First-principles data

At the PBE+D3 level, Si(NH3)H3I [#11] shows a computed energy gap of 3.74 eV. At the r2SCAN+rVV10 level, CsVOF3 [P4mm] shows a mass density of 4.34 g/cm^3, an energy above the convex hull of competing phases of 41 meV per atom and a cohesive energy of 4.97 eV per atom. At the r2SCAN+rVV10 level, Zr2SiN3Cl3 [P31m] shows a mass density of 3.93 g/cm^3, an energy above the convex hull of competing phases of 369 meV per atom and a cohesive energy of 5.50 eV per atom. At the PBE level, YCo2BeB5 [Imm2] shows a mass density of 5.42 g/cm^3, an energy above the convex hull of competing phases of 125 meV per atom, a cohesive energy of 5.84 eV per atom and a density of states at the Fermi level of 0.52 per eV per atom.